InAlP2 in P-4m2, Ru on Al's site by hybrid DFT (HSE06) => closest ruthenium–phosphorus distance, charge state +1 2.28 Å, Ru displacement from the ideal lattice site, charge state +1 0.00 Å, closest ruthenium–phosphorus distance, charge state 0 2.30 Å, Ru displacement from the ideal lattice site, charge state 0 0.13 Å, closest ruthenium–phosphorus distance, charge state -1 2.34 Å, Ru displacement from the ideal lattice site, charge state -1 0.00 Å